DFT results

An O atom (of a hydroxyl; neighbours Ga at 1.87 Å (which has 4 O), Ga at 1.95 Å (5 O); H at 1.002 Å; 1.0 Å from the defect) at interstitial H (charge +1; as a hydroxyl; nearest metals Ga at 2.4 Å, Ga at 2.4 Å, Ga at 2.7 Å, Ga at 2.7 Å and Ga at 2.7 Å) in amorphous Ga2O3 (a-Ga2O3) (1 eV broadening, energy scale calibrated to ZnO's measured peak) was studied in r2SCAN with a full core hole (remark: such values missed their lab check; a learned potential made the glass), where its onset energy of the oxygen K-edge NEXAFS spectrum at the 0.25 Mb level equals 534.01 eV, its centre of gravity of the oxygen K-edge X-ray absorption spectrum over 528–548 eV equals 539.83 eV, its oxygen K-edge absorption peak energy (1st of 2 peaks) equals 537.7 eV and its hν at the 2nd of 2 O K-edge absorption maxima equals 540.0 eV.

Within PBEsol on r2SCAN geometries, Ti migration by the vacancy mechanism in Mo2N in I41/amd (on Mo's site, paired with a vacancy of Mo) (remark: not checked against measurements; the host's order may not be its lowest; the perfect host can distort, which makes this less sure; a lower path may be missing; activation energies built on it missed their lab check) is found to have a migration barrier within the (001) plane of 2.66 eV, an upper bound on the migration barrier for three-dimensional diffusion of 2.73 eV and a highest saddle-point energy for solute jumps, relative to the most stable solute–vacancy pair of 2.25 eV.

Within r²SCAN, B on Si's site next to interstitial H in beta-Si3N4 in P63/m (in its lowest form at each charge) (remark: not checked against measurements) is found to have a lowest principal elastic dipole moment at charge 0 (positive sign: defect expands the lattice) of -10.5 eV, a middle principal value of the elastic dipole tensor Pij at q = 0 (positive = expands the crystal) of -3.1 eV and a highest principal component of the elastic dipole tensor, P_max (charge state 0, positive for expansion of the host) of 6.1 eV.

An O atom (of a hydroxyl; neighbours In at 2.16 Å (which has 6 O), Zn at 2.21 Å (5 O), In at 2.40 Å (5 O); H at 1.002 Å; 1.0 Å from the defect) at interstitial H (charge -1; as a hydroxyl; nearest metals In at 2.6 Å, In at 2.6 Å, Zn at 2.7 Å, In at 2.8 Å and In at 2.8 Å) in amorphous In-Ga-Zn oxide (In:Ga:Zn = 4:1:1) was studied in HSE06 ΔSCF on r2SCAN geometries (remark: a learned potential made the glass; metals trap two of the electrons, and in HSE06 such forms are almost never as stable as charge +1; without the cell's charged background, about 0.2 eV higher per unit of positive charge), where its O 1s core-level shift (CLS) from the mean O binding energy in the pristine film equals 0.40 eV.

HfCl4 adsorbed on a full inhibitor layer of methanesulfonic acid (bound by MeSO3H + OH* → CH3SO3* + H2O; 3.4 per nm²) on OH-terminated amorphous SiO2 (4.1 OH nm⁻²) (1.45 nm² cell) was studied in HSE06-D3(BJ)//r2SCAN+rVV10 (remark: not checked against measurements; one patch of a glass that a learned potential made; the slab has a lower form), where its molecular E_ads, negative for exothermic adsorption equals -1.39 eV.

Within ωB97M-V//ωB97X-D3(BJ), the gas-phase dissociative ionization e⁻ + Ge(OH)4 → Ge(OH)3⁺ + OH + 2 e⁻ (remark: not checked against measurements) is found to have a thermochemical reaction threshold ΔE(0 K) of 12.11 eV.

Within HSE, a Sn–vacancy defect pair (Sn_Hf–V_O) in m-hafnium oxide (charge -1, spin 1/2, on the O site with 3 Hf at a mean 2.08 Å, about C1 symmetry, nucleus: O with 2 Hf at 2.00 to 2.09 Å and 1 Sn at 2.12 Å, 2.12 Å from the atom with the most spin) is found to have a PAW-sphere p spin population of the atom of 0.023 electrons.

Within PBEsol + SOC + Landauer transport, the Σ59 (3 3 10)[1-10] symmetric tilt grain boundary in bcc Ta (remark: the same calculation in r2SCAN missed its lab check; may include another fault beside the boundary; may depend on the cell's size) is found to have an area-specific resistance of 0.952 fΩ m², a ⟨R⟩, average electron reflection probability of 63.0 % and a Landauer conductance per unit area of 0.6613 ×10¹⁵ S/m².

Within r2SCAN+rVV10, one Ne atom in amorphous SiBCN containing 8 atomic percent hydrogen (modeled as Si28B24N54C8H10) (remark: not checked against measurements; the glass is a bond-switching model) is found to have a median lowest-site insertion energy E_ins (5 cells, free-gas reference, negative = bound) of -0.18 eV and a solution energy E_sol including ZPE at the lowest-energy site (vs. the free gas, negative = bound, median of 5 cells) of -0.17 eV.

Within r²SCAN, ScNi2Si2 in I4/mmm, tetragonal (remark: not checked against measurements) is found to have a fraction of the Fermi surface area on open sheets of 71 % and a closed hole pockets, proportion of FS area of 29 %.

DB_Si (Ge2Si back-bond configuration) near the Si0.75Ge0.25(001)/SiO2/HfO2 interface (Si0.75Ge0.25 at the in-plane lattice constant of Si) (0.6 Å into the Si0.75Ge0.25 from interface 4, the lower (001) face of Si0.75Ge0.25 against SiO2, total charge 0, reaction: Si-H → bare Si + H on a nearby anion) was studied in r2SCAN + harmonic transition-state theory (remark: one path at one site in one model; the products have a lower arrangement; only H's modes are counted; no tunnelling; the same calculation in HSE06 missed its lab check), where its hydrogen-to-deuterium isotope effect on the backward reaction rate at 125 °C equals 1.4 and its hydrogen-to-deuterium isotope effect on the backward reaction rate at 400 °C equals 1.4.

Within rev-vdW-DF2//r2SCAN+rVV10, the reaction O-H* + Ru(EtCp)2 → O-Ru(EtCp)* + EtCpH (Ru(EtCp)2 = bis(ethylcyclopentadienyl)ruthenium) at a full inhibitor layer of acetylacetone (enol) (bound by Hacac + OH* → C5H7O2* + H2O; 3.1 per nm²) on amorphous Ta2O5 with 4.7 OH per nm² (1.27 nm² cell) (remark: not checked against measurements; one patch of a glass that a learned potential made; the slab has a lower form) is found to have a ΔE, separated reactants → adsorbed products of 1.07 eV and an E(separated products) − E(separated reactants) of 1.43 eV.

Within RPBE on rescaled rev-vdW-DF2 geometries, Ni-terminated δ-Ni2Si(100) with S substituted for one Ni atom 3.8 Å below the surface (axes b < a < c, S relaxes off the site) (remark: the same calculation in rev-vdW-DF2 missed its lab check on pure metals; the clean slab may be magnetic) is found to have a S-for-Ni replacement energy (reservoirs: gaseous H2S minus H2, ferromagnetic bulk Ni) of 2.34 eV.

A surface Mo atom (bonded to 10 Mo, and to 2 Cl of the adsorbate; 0.1 Å above the adsorbate-free surface's top heavy atom) beside the adsorbed product of the step MoCl4* → MoCl3* + Cl* (earlier: MoCl5 dissociates at its bond to Cl) on clean Mo(110) (coverage 0.89 per nm²) was studied in r2SCAN+rVV10 (remark: the product may have lower forms), where its length of the shortest molybdenum–molybdenum bond equals 2.69 angstrom, its maximum Mo–Mo bond length equals 3.19 angstrom, its minimum Mo–Cl bond distance to the adsorbed species equals 2.63 angstrom and its largest Mo(surface)–Cl(adsorbate) bond distance equals 2.77 angstrom.

Within r²SCAN, a Pd-for-Si substitution (Pd_Si) in cobalt monosilicide (CoSi) in P213, cubic (remark: not checked against measurements; it's magnetic in only some functionals) is found to have a formation energy relative to the most stable Pd site in the extreme Co-rich limit, where a native defect has zero formation energy of 0.00 eV, a formation energy relative to the most stable Pd site in the extreme Si-rich limit, where a native defect has zero formation energy of 3.09 eV and a ΔEf relative to the most stable Pd site (midpoint chemical potentials) of 1.41 eV.

Within r2SCAN+rVV10//rev-vdW-DF2, the surface reaction Ir(CH2CHCH2)(CO)2_ads → Ir(CH2CHCH2)(CO)_ads + CO_ads over Ir(111) (remark: this method puts whole depositions too far uphill) is found to have a reaction energy for separately adsorbed reactants and products of -0.33 eV.

V_O near the orthorhombic Hf0.5Zr0.5O2(100)/amorphous SiO2 interface (0.6 Å into the amorphous SiO2 from interface 1, at a site bonded to 1 Hf + 1 Si, Fermi level at the VBM of orthorhombic Hf0.5Zr0.5O2, against O2 molecules) was studied in r²SCAN (remark: one site in one model; not checked against measurements), where its defect formation energy E_f for q = +1 equals 3.21 eV and its defect formation energy E_f for q = 0 equals 5.28 eV.

the polar Pca2₁ phase of HfO2 with 6.25 cat.% Ce ((111) film at +1% biaxial strain, one quasi-random Hf30Ce2O64 cell, single domain, axis 1 the long one and 3 along the polarization as counted from fluorite) was studied in LDA (remark: not checked against measurements), where its stress-form piezoelectric constant (e33) equals -1.41 C/m2, its stress-form piezoelectric constant (e31) equals -1.43 C/m2, its stress-form piezoelectric constant (e32) equals -1.36 C/m2, its stress-form piezoelectric constant (e15) equals -0.17 C/m2 and its stress-form piezoelectric constant (e24) equals 0.72 C/m2.

Within ωB97M-V//ωB97X-D3(BJ), gaseous CrCp⁻ (anion of: (cyclopentadienyl)chromium) is found to have a spin multiplicity of the lowest electronic state of 7.

Within r2SCAN+rVV10, the reaction H* + H* → H2(g) (recombinative desorption) at neighbouring atoms of two dimers in one row (Si-H and Si-H) on hydrogen-passivated silicon (001) 2×1 surface with one Ga neighbour in the top layer, at the nearest equivalent site not bonded to the reaction site (no H on Ga, 2.36 nm² cell) (remark: this method missed its lab check on barriers) is found to have an E_act of 2.31 eV, a reverse activation barrier measured from the adsorbed final state of 0.06 eV and an overall energy barrier including desorption (largest rise from any state to a later one) of 2.31 eV.

Cr on Al's site in wurtzite AlN in P63mc (in its lowest form at each charge) was studied in r²SCAN (remark: not checked against measurements), where its trap level Et − Ev (-/0) equals 3.29 eV, its ∂(ε(0/-1) − E_VBM)/∂P equals 18 meV/GPa and its d(EC − ET)/dp, 0/-1 level equals 24 meV/GPa.

A Pt-for-Ti substitution (Pt_Ti) in rutile (titanium dioxide) was studied in r2SCAN with HSE06 band edges, where its highest stable defect charge state equals 2 e and its q_min (lowest stable charge state) equals -2 e.

Within HSE, cubic Laves phase HfNi2 (r2SCAN structure) is found to have a ballistic conductance per unit area across the (001) plane of 0.402 ×10¹⁵ S/m², a ballistic conductance per unit area across the (110) plane of 0.414 ×10¹⁵ S/m² and a ballistic conductance per unit area across the (111) plane of 0.432 ×10¹⁵ S/m².

A Hf atom (bonded to 3 N and 5 C) of intact adsorbed HfCp(NMe2)3 on clean W(110) (coverage 0.88 per nm²) was studied in r2SCAN+rVV10, where its shortest Hf–N bond length equals 2.20 angstrom, its maximum Hf–N bond length equals 2.21 angstrom, its shortest Hf–C bond length equals 2.61 angstrom, its maximum Hf–C bond length equals 2.66 angstrom and its perpendicular height above the outermost heavy atom of the adsorbate-free substrate equals 2.8 angstrom.

cubic rock salt Al0.83Sc0.17N:O (O on 12.5% of anion sites) with compensating cation vacancies on 4.17% of cation sites (stress-free, one quasi-random Al38Sc8N42O6 cell) was studied in r2SCAN+rVV10, where its CN_eff(Al) equals 5.8, its mean bond length around Al equals 2.029 angstrom, its CN_eff(Sc) equals 5.9, its mean bond length around Sc equals 2.134 angstrom, its CN_eff(N) equals 5.7 and its mean bond length around N equals 2.045 angstrom.

Within r2SCAN+rVV10, SiH2Cl2 adsorbed on fluorinated rutile SnO2(110), with 4.7 terminal F and 4.7 bridging F per nm² (coverage 0.78 per nm², intact) (remark: at best metastable, as a reacted form is lower in r2SCAN+rVV10) is found to have a minimum non-bonding separation of adsorbate Si from surface F of 2.91 angstrom, a largest change in Si–Cl bond distance upon adsorption of 0.015 angstrom and a largest change in Si–H bond distance upon adsorption of -0.005 angstrom.

gaseous Co(MeCp)(chd) (chd: 1,3-cyclohexadiene) was studied in ωB97M-V//PBE0-D3(BJ), where its ground-state spin multiplicity, M = 2S + 1 equals 1.

Si at an interstitial site (Si_i) in trigonal tellurium was studied in r2SCAN+rVV10, where its silicon Bader net charge at a total defect charge of +2 equals 0.58 e, its silicon Bader net charge at a total defect charge of +1 equals 0.76 e and its silicon Bader net charge at a total defect charge of 0 equals 0.65 e.

Within LAK on r2SCAN geometries, a Zn atom (bonded to 3 O; to 4 O without the defect; 2.92 Å from the defect) at an O vacancy (charge +2; the missing O was bonded to 1 Ga and 3 Zn; nearest metals Ga at 2.1 Å, Zn at 2.4 Å, Zn at 2.4 Å, Zn at 2.6 Å and Zn at 2.9 Å) in amorphous indium gallium zinc oxide with an atomic ratio of In:Ga:Zn = 1:3:6 (remark: such values missed their lab check; a learned potential made the glass; includes a lasting rearrangement of the glass) is found to have a ⁶⁷Zn C_Q of 41.8 MHz.

a 6-atom Ta cluster on bare α-Al2O3(0001) (unreacted with the surface) was studied in rev-vdW-DF2 (remark: the same calculation in r2SCAN+rVV10 missed its lab check; the flat form isn't level), where its energy of the heaped or upright form less the flat-lying form equals -0.07 eV.

rocksalt lanthanum monosulfide in Fm-3m, cubic (r2SCAN structure) was studied in PBEsol + Boltzmann transport with a constant relaxation time (remark: the same calculation in r2SCAN missed its lab check on Hall coefficients for a constant mean free path; without dispersion, so weakly bound layers or chains may lie too far apart), where its ordinary Hall coefficient R0 in the weak-field limit at 295 K (negative for electron-like carriers) equals -2.83 ×10⁻¹⁰ m³/C.

the gas-phase oxidative addition Ru(C2H5)Cp(CO) + CH3CH2I → Ru(C2H5)2CpI(CO) was studied in PW6B95-D3(BJ)//ωB97X-D3(BJ) (remark: the same calculation in ωB97M-V missed its lab check on activation energies; backside and radical paths weren't searched), where its enthalpy of activation at 298 K (singlet pathway, from separated reactants) equals 91.9 kJ/mol.